Simulation summary

* BeSe (110)/SnO (001), fit 2: r2SCAN+rVV10 with HSE06 band edges ΔEv (BeSe relative to SnO) -1.14 eV, ΔEc (BeSe relative to SnO) 1.95 eV